Simulation summary

compound & case & method & ground-state q$_{Bader}$(O) [e] & Q$_{Bader}$ of O (final state, incl. core-hole charge) [e] \\
\hline
hydroxylated monoclinic HfO2(-111), with 2.3 terminal OH and 2.3 bridging OH per nm² & surface O atom (bonded to H and Hf, and to Hf of the adsorbate; donating an H bond to O; 0.1 Å above the adsorbate-free surface's top heavy atom) beside intact adsorbed HfCp2Cl2, coverage 0.76 per nm² & r2SCAN on r2SCAN+rVV10 geometries & -1.36 & -0.86 \\